Simulation summary

With DFT (PBE), we obtain for Pb2Cd2SSeTe2 [#6] ((1+1) SL) (remark: doubtful) an electron band mass of 0.22 m_e. With DFT (PBE), we obtain for Ag2PtNiMo4 [#25] ((1+1) SL) a formation energy per atom of 0.23 eV per atom. Calculations on ZnCd3S2TeSe [#6] ((2+2) SL) with WC yield an electron band mass of 0.08 m_e. With PBEsol+D3(BJ), we obtain for Al2In2As3Sb [#5] (remark: doubtful: it includes the strain energy of another functional's geometry) a formation energy per atom of -0.18 eV per atom. Calculations on Mo2TiZrN4 [#25] ((2+2) SL) with DFT-LDA yield a crystallographic density Dx of 8.058 g/cc, an average nearest-neighbour interatomic distance of 2.122 Å, a unit-cell parameter a of 2.915 Å, a b lattice parameter of 5.425 Å, a cell length c of 10.09 Å and an avg. distance from Ti to its 6 NNs of 2.167 Å. With HSEsol, we obtain for a 2D form of zirconium(IV) sulfide a CBM depth below vacuum of 5.13 eV. With DFT (PBEsol), we obtain for alpha2-GaTi3 a unit-cell parameter a of 5.617 Å, a cell length c of 4.588 Å, a crystallographic density Dx of 5.651 g/cc, an average nearest-neighbour interatomic distance of 2.760 Å and an avg. distance from Ga to its 12 NNs of 2.799 Å. When it is measured, a = 5.741 Å (D0_19 (Ni3Sn type)). Calculations on a sheet of InSe with PBE+D3(BJ) yield a formation energy per atom of -0.41 eV per atom. Calculations on OsAsP [#10] ((1+1) SL) with DFT (PBEsol) yield a volume per atom of 15.7 Å³/atom. Calculations on Cd3HgS2Te2 [P3m1] with DFT (PBEsol) yield a formation energy per atom of -0.37 eV per atom. Calculations on a 2D form of BiSbSe2Te (bilayer, one layer rotated by 180°, Se directly above Te) with PBE0@PBE yield a calculated direct band gap of 1.589 eV. Calculations on Nb3TaC2N2 [#25] ((1+1) SL) with revPBE yield a density of electronic states g(E) within roughly 0.4 eV on either side of the Fermi level of 0.422 states/eV per atom. Calculations on Sn6SiGe [P-4m2] (1 + 1 superlattice) with PET-MAD-S 1.6 (machine-learned potential) yield a bulk elastic modulus of 46 GPa. With HSE06@PBE, we obtain for a 2D form of platinum(IV) sulfide (untwisted bilayer, S over a subsurface S site of the other layer) a CBM depth below vacuum of 4.60 eV. Calculations on PbSnSi2Ge4 [#156] ((1+1) SL) with DFT (PBE) (remark: doubtful: it includes the strain energy of another functional's geometry) yield a formation energy per atom of 0.19 eV per atom. With DFT-LDA, we obtain for ordered GaP0.5Sb0.5 [#160] a volume per atom of 23.6 Å³/atom.